First-principles data

| formula | case | functional | remark | result |
|---|---|---|---|---|
| reaction ScCp2Cl* → Sc(cyclo[CCHCHCHCH])CpCl* + H* on Al/Sc-terminated Al3Sc(111) precovered with 10.3 Sc per nm² | simulation cell of 2.03 nm² in the surface plane | harmonic transition-state theory on rev-vdW-DF2 | this method missed its lab check on clean surfaces' barriers; the surface itself rearranges; may be too fast, as any rise to the separated fragments isn't counted | log10 of the fraction of gas-phase collisions with the surface that lead to reaction at 300 °C 0.0 |
| reaction Ru(PhEt)(chd)* → Ru(chd)* + PhEt* on Ru(10-15) precovered with 5.9 NH per nm² | 1.69 nm² cell, PhEt: ethylbenzene, chd: 1,3-cyclohexadiene | harmonic transition-state theory on RPBE//rev-vdW-DF2 | the layer rearranges into a higher form than its reference, and a lower one may exist; the search may have missed a lower arrangement of the layer; may be too fast, as any rise to the separated fragments isn't counted | base-10 logarithm of the reaction probability per incident gas molecule at 300 °C, if not blocked by the layer -15.8 |
| conversion of adsorbed SiH(CH3)3 to adsorbed Si(CH3)3 plus adsorbed hydrogen on Ir(111) covered beforehand by 1.9 hfac per nm² | 1.61 nm² cell, hfac: hexafluoroacetylacetonate | harmonic transition-state theory on optB88-vdW//rev-vdW-DF2 | the same calculation in rev-vdW-DF2 missed its lab check on clean surfaces' barriers; any barrier to entering the layer is left out; may be too fast, as any rise to the separated fragments isn't counted | base-10 logarithm of the reaction probability per incident gas molecule at 300 °C, if not blocked by the layer -0.3 |